Calculated properties

- ferroelectric orthorhombic hafnium(IV) oxide, aluminum-hydrogen pair (Al_Hf–H_i), charge -2, C1 symmetry, local vibrational mode: the 2nd highest of 3: PBEsol at r²SCAN's lattice harmonic wavenumber (96-site cell, one k-point) 1162 cm-1
- InGaZnO4 [P2/m], Li on Zn's site next to a vacancy of In, with its cations ordered, on the In site with 6 O neighbours at a mean 2.19 Å, net spin 2 μB at charge -2 and 1 μB at charge -3: r2SCAN meta-GGA (remark: one charge is never the lowest (negative U); the pair isn't bound at some charges; from an extrapolated curve; such barriers missed their lab check, and real ones can be far lower) classical capture barrier from the configuration-coordinate curves (electron capture at charge -2) 0.16 eV, Marcus capture barrier (electron capture at charge -2) 0.31 eV, classical capture barrier from the configuration-coordinate curves (hole capture at charge -3) 0.06 eV, Marcus capture barrier (hole capture at charge -3) 0.02 eV
- tetragonal-phase (P4mm) BaTiO3(001) with SrO-terminated SrRuO3(001) top and bottom contacts shorted together, 9 cation planes thick, ending in TiO2, cubic perovskite SrRuO3 strained to fit the film, abrupt single-domain model, polarity named as it started: LDA on r²SCAN+rVV10 geometries (remark: the same calculation in HSE06 missed its lab check; the film is so thin that its interfaces distort its middle; the film lost most of its polarization as it relaxed) electron barrier (interface that the polarization points away from) 0.50 eV, electron barrier (interface that the polarization points toward) 0.42 eV, hole barrier (interface that the polarization points away from) 1.23 eV, hole barrier (interface that the polarization points toward) 1.30 eV
- a free-standing (100) film of 8 cation layers cut from tetragonal (P42/nmc) ZrO2, indexed on a 3.6 × 3.6 × 5.2 Å cell, with 3 × (O added as a peroxide) on each face per 37 Å² cell: r²SCAN+rVV10 (remark: not checked against measurements; it may have no barrier to the lower form; only metastable) spacing between cation layers 1 and 2 (counted from the surface, mean of both faces) 1.899 Å, spacing between cation layers 2 and 3 (counted from the surface, mean of both faces) 1.772 Å, spacing between cation layers 3 and 4 (counted from the surface, mean of both faces) 1.800 Å, spacing between cation layers 4 and 5 (counted from the surface, mean of both faces) 1.803 Å
- bare TiN(100), reaction [CH3O]* + Ru(tmm)(CO)3 → [CH3O]Ru(tmm)(CO)2* + CO (Ru(tmm)(CO)3 = tricarbonyl(trimethylenemethane)ruthenium) at a full inhibitor layer of trimethoxy(propyl)silane (bound by Si(nPr)(OMe)3 → SiC5H13O2* + CH3O*; 1.7 per nm²), less one molecule per cell,, 1.78 nm² cell, gas at 10 Pa: transition-state theory on optB88-vdW//r²SCAN+rVV10 (remark: not checked against measurements; a spectator ligand has slipped on or left its metal; from a constrained structure, not a true saddle; with estimated vibrations) Arrhenius activation energy of the reaction from the adsorbed state (250 °C) 1.85 eV, log10 of the rate constant of the reaction from the adsorbed state in s⁻¹ (250 °C) -4.8, log10 of the reverse rate constant in s⁻¹ (250 °C) 10.0, log10 of the reaction probability per collision (250 °C) -9.3
- zinc blende Al0.75Sc0.25N with Y on 8.33% of the cation sites, stress-free, one quasi-random Al32Sc12Y4N48 cell: r²SCAN+rVV10 (remark: not checked against measurements) energy relative to the wurtzite phase 119.4 meV per formula unit
- a-Ga2O3 containing one excess H2O as molecular water or two hydroxyls, at a site beside a void where it rests at charge 0 as two hydroxyls, with O bonded to Ga at 1.90 Å, Ga at 1.97 Å, and O bonded to Ga at 1.91 Å, Ga at 2.02 Å: r2SCAN meta-GGA (remark: a learned potential made the glass; not checked against measurements, and a related check on crystals missed; one site in one model) energy as two hydroxyls less that as the whole molecule -0.41 eV
- non-crystalline Al2O3 with 7.2 surface OH groups per square nanometer, reaction O-H* + MoO2Br2 → O-MoO2Br* + HBr at a full inhibitor layer of bis(dimethylamino)dimethylsilane (bound by SiMe2(NMe2)2 + H* → SiC4H12N* + C2H7N; 1.8 per nm²), 1.11 nm² supercell: r²SCAN+rVV10 (remark: not checked against measurements; an unconfirmed saddle; one patch of a glass that a learned potential made; the slab has a lower form) transition-state energy (relative to the separated reactants) -0.38 eV, activation barrier (from the adsorbed state) 0.94 eV, shift of the transition-state energy by the inhibitor (inhibited less uninhibited surface, each at its best site) 0.65 eV
- the reaction CN* → C* + N* on Si-terminated ZrSi2(021) (axes c < a < b): harmonic transition-state theory on rev-vdW-DF2 (remark: this method missed its lab check on barriers) log10 of the forward rate constant in s⁻¹ (200 °C) -3.6, log10 of the forward rate constant in s⁻¹ (300 °C) -0.8, log10 of the forward rate constant in s⁻¹ (400 °C) 1.2, log10 of the backward rate constant in s⁻¹ (300 °C, per site at unit coverages) -8.4
- P at the Mo(110)/α-Al2O3(0001) coincidence interface with Al-terminated α-Al2O3, minimum-energy interstitial site, 1 solute atom/0.77 nm², supercell matching 11:4 surface cells, rotation θ = 7.1°, ε(Al2O3) = 2.4%, -3.9%: r2SCAN meta-GGA (remark: not checked against measurements; an idealized interface, with no sites tried inside the Al2O3; the cell's two interfaces act on each other across the thin layer) segregation energy from a substitutional site in bulk Mo (negative if bound) -1.42 eV
- SiO2(101) (α-cristobalite, 4.9 single silanols/nm²), band of the antisymmetric deformation of CH3 bonded to C (2 modes per cell) at the reacting site after the step O-H* + Ru(EtCp)(dmpd) → O-Ru(EtCp)* + Hdmpd (dmpd = 2,4-dimethylpentadienyl), cell area 1.6 nm²: r²SCAN+rVV10 (remark: such values missed their lab check in r2SCAN+rVV10; the product may have lower forms) harmonic wavenumber (intensity-weighted mean) 1494 cm-1, harmonic wavenumber with D in place of H 1074 cm-1
- gas-phase ion-pair dissociation e⁻ + FeI(CO)4 → Fe(CO)4⁺ + I⁻ + e⁻: PBE0-D3(BJ)//ωB97X-D3(BJ) (remark: not checked against measurements; a ground state's spin is unsure) thermochemical threshold energy at 0 K 6.53 eV
- otherwise H-passivated (110) surface of Si, band of the bend of SiH bonded to three Si (6 modes per cell) at the reacting site after the step AsH3(g) → AsH2* + H* (at two bonded surface atoms (bare Si and bare Si)), cell area 1.3 nm²: DFT (PBEsol) (remark: the product may have lower forms) harmonic wavenumber (intensity-weighted mean) 591 cm-1
- gas-phase dissociative ionization e⁻ + Hf(OMe)4(PH3) → Hf(OMe)3(PH3) + OCH3⁺ (rearranged) + 2 e⁻: B2GP-PLYP-D3(BJ)//ωB97X-D3(BJ) (remark: not checked against measurements) thermochemical threshold energy at 0 K 12.27 eV
- tetragonal (P42/nmc) ZrO2 with La on 12.5% of the cation sites and compensating vacancies on 3.12% of the O sites, with the dopants filling adjacent cation planes in turn, normal to the polar phase's a axis, Zr28La4O62 cell at its equilibrium lattice parameters: HSE06 hybrid DFT (remark: not checked against measurements; the tetragonal cell is distorted, and is tetragonal only on average) calculated band gap (counting any defect levels) 5.56 eV
- IrH(PF3)4 on the Si-terminated IrSi(011) surface (axes b < a < c): detailed balance with unit sticking on rev-vdW-DF2 (remark: this method missed its lab check on binding energies) log10 of the desorption rate constant in s⁻¹ (200 °C) 9.8, log10 of the desorption rate constant in s⁻¹ (300 °C) 11.3, log10 of the desorption rate constant in s⁻¹ (400 °C) 12.4
- MoCl4 + SiH2Cl2 → MoHCl3 + SiHCl3 (gas-phase ligand exchange): transition-state theory with Eckart tunneling on PBE0-D3(BJ)//ωB97X-D3(BJ) (ωB97X-V for some structures) (remark: not checked against measurements) log10 of the rate constant in cm³ molecule⁻¹ s⁻¹ (100 °C, high-pressure limit) -26.1, log10 of the rate constant in cm³ molecule⁻¹ s⁻¹ (200 °C, high-pressure limit) -23.7, log10 of the rate constant in cm³ molecule⁻¹ s⁻¹ (300 °C, high-pressure limit) -22.1, log10 of the rate constant in cm³ molecule⁻¹ s⁻¹ (400 °C, high-pressure limit) -21.0
- Si0.5Ge0.5(100)-2×1 surface with one hydrogen atom bonded to each end of every dimer, full inhibitor layer of aniline (bound by aniline → C6H6N* + H*, opening a bond of the surface), 1.22 nm² supercell, coverage of 3.3 molecules/nm²: ωB97M-V//r²SCAN+rVV10 (remark: r2SCAN+rVV10 missed its lab check on layers' densities and losses; this layer may not form) mean reaction energy per molecule -0.73 eV, reaction energy of putting back the most weakly held molecule -0.63 eV
- In-Ga-Zn oxide (amorphous, 3:1:2 metal atomic ratio), O atom (bonded to 3 In and 1 Zn; to 4 In without the defect; 3.77 Å from the defect) at an O vacancy holding one H (charge +1; as H on metal; the missing O was bonded to 2 In and 2 Zn; nearest metals Zn at 1.8 Å, In at 2.1 Å, In at 2.5 Å, Zn at 2.6 Å and In at 3.1 Å): HSE06 on r²SCAN geometries (remark: such values missed their lab check; a learned potential made the glass) quadrupole coupling C_Q of ¹⁷O 4.50 MHz
- one tin atom on an unsupported GaS monolayer with one sulfur vacancy on the upper side: rev-vdW-DF2 on r²SCAN+rVV10 geometries (remark: the same calculation in r2SCAN+rVV10 missed its lab check) binding energy (at its deepest site, against the free atom, positive if bound) 2.34 eV, energy relative to the free atom (at the transition state for passing through) 0.00 eV, energy relative to an adatom on the pristine sheet (at its deepest site) -1.49 eV, energy relative to an adatom on the pristine sheet (at the transition state for passing through) 0.86 eV
- gas-phase dissociation BMe(NMe3) → B(NMe3) + CH3: CCSD(T)//ωB97X-D3(BJ) (remark: not checked against measurements) bond dissociation energy at 0 K 3.53 eV
- Ga(CH3)3 + BCl3 → Ga(CH3)2Cl + BCl2CH3 (gas-phase ligand exchange): ωB97M-V//ωB97X-D3(BJ) (remark: not checked against measurements) activation enthalpy at 298 K (from separated reactants, singlet path) 18.9 kJ/mol
- zinc monoxide, manganese-for-zinc substitution (Mn_Zn): r²SCAN with HSE06 band edges (remark: a charge may not be stable; this method missed its lab check) highest stable charge 3 e
- the reactant complex of the gas-phase reaction Si(CH3)3(NHSi(CH3)3) + Si(OH)3(Si(OH)3) → Si(CH3)3(Si(OH)3) + Si(CH3)3(NHSi(OH)3), singlet; second reactant: a molecular model of an oxygen vacancy, which is an Si-Si bond; surface modeled: silica: r²SCAN-D4//ωB97X-D3(BJ) (remark: not checked against measurements) enthalpy at 298 K relative to the separated reactants -48.5 kJ/mol
- the reaction CH3NCH* → CH3* + HCN* on Si/Ti-terminated Ti5Si3(0001): harmonic transition-state theory on r²SCAN+rVV10//rev-vdW-DF2 (remark: the same calculation in rev-vdW-DF2 missed its lab check on barriers; run without spin, with rev-vdW-DF2's change with spin added; the program warned about an electronic state) log10 of the forward rate constant in s⁻¹ (200 °C) 2.0, log10 of the forward rate constant in s⁻¹ (300 °C) 4.1, log10 of the forward rate constant in s⁻¹ (400 °C) 5.6, log10 of the backward rate constant in s⁻¹ (300 °C, per site at unit coverages) -13.3
- the reaction MoO2Cl2(g) + 4 SiHCl3(g) + 3 H2(g) → MoSi2(s) + 2 SiCl3OH(g) + 8 HCl(g): r²SCAN+rVV10//rev-vdW-DF2 (remark: this method missed its lab check, putting depositions too far uphill) electronic reaction energy 1.65 eV, reaction free energy with each gas at 1 bar (200 °C) 0.53 eV, reaction free energy with each gas at 1 bar (300 °C) 0.26 eV, reaction free energy with each gas at 1 bar (400 °C) -0.01 eV
- amorphous indium-zinc oxide (2:1 In:Zn), O atom (bonded to 3 In; 3.66 Å from the defect) at an O vacancy holding two H (charge 0; as two H on metals; the missing O was bonded to 2 In and 2 Zn; nearest metals In at 2.1 Å, Zn at 2.2 Å, Zn at 2.3 Å, In at 2.3 Å and Zn at 3.3 Å): r2SCAN meta-GGA (remark: such values missed their lab check; a learned potential made the glass) quadrupole coupling C_Q of ¹⁷O 3.98 MHz, field-gradient asymmetry η 0.45
- monoclinic (P21/c) HfO2 with Ba on 9.38% of the cation sites and compensating vacancies on 4.69% of the O sites, stress-free, one quasi-random Hf29Ba3O61 cell: r²SCAN+rVV10 effective coordination number of Ba 6.2, mean bond length of Ba 2.564 Å, effective coordination number of Hf 6.3, mean bond length of Hf 2.118 Å, effective coordination number of O 3.2, mean bond length of O 2.122 Å
- cubic molybdenum [Im-3m, No. 229], (123)[11-1] shear loading, all other σ_ij = 0: r2SCAN meta-GGA strain energy (at 21% shear strain) 229.2 meV/atom, strain energy (at 24.5% shear strain) 290.1 meV/atom, strain energy (at 26.2% shear strain) 321.0 meV/atom, strain energy (at 28% shear strain) 351.1 meV/atom
- Co_Hf in free-standing monolayer 1T-HfS2: HSE06 hybrid DFT (remark: a hybrid suits the metal reservoir poorly; a lower bound, as the guest's own compounds aren't counted; not checked against measurements) formation energy when neutral (Hf-rich, with Co from hcp Co) 5.59 eV, formation energy when neutral (S-rich, with Co from hcp Co) 0.28 eV
- bond cleavage in CHNH2* to yield NH2* and CH* on the Si-terminated HfSi(210) slab (bulk cell with b < c < a): optB88-vdW//rev-vdW-DF2 (remark: not checked against measurements) reaction energy (each species adsorbed separately) -0.37 eV
- •C≡Si3 defect near the SiO2/4H-SiC(11-20) interface, 0.9 Å into the 4H-SiC from interface 2, Fermi level at the VBM of 4H-SiC, against H2 molecules: HSE06 hybrid DFT (remark: one site in one model; not checked against measurements) formation energy from the H-passivated site (charge +1) 2.16 eV, formation energy from the H-passivated site (charge 0) 2.05 eV, formation energy from the H-passivated site (charge -1) 3.99 eV